First-principles data

compound	method	shortest bond from adsorbate C to surface Ru [Å]	shortest bond from adsorbate O to surface Ru [Å]	longest C-C bond length within the adsorbate [Å]	C-H bond length within the adsorbate [Å]	C-O bond length within the adsorbate [Å]
cyclic adsorbate cyclo[C(CHCH₃)CHCH(O)CHCH] on a Ru(101̄1) slab	rev-vdW-DF2	2.14	2.08	1.53	1.14	1.45